DFT results

Compound	Space group	Method	N(E) within ~0.2 eV of EF [states/eV per atom]
WTa3N2	Imm2	DFT-PBEsol	0.397